First-principles data

Li2TaNbO6 in #146, niobium-site tin (SnNb), site fraction 1/4 by DFT (PBE) → total magnetization of the cell 0.998 Bohr magnetons, largest local magnetic moment (spin contribution) 0.063 Bohr magnetons
CdZn2S3 in #119, (100) surface plane, t_film = 7.9 Å by DFT (PBE) → calculated energy band gap 1.97 eV
MgAl2H8 (magnesium tetrahydroaluminate), 2D slab by DFT (PBEsol) → electron affinity χ 3.23 eV
TaNbRu2 in #123, tantalum-site tungsten (WTa), site fraction 1/8 by RPBE (remark: doubtful: it includes the strain energy of another functional's geometry) → energy of substitution 1.25 eV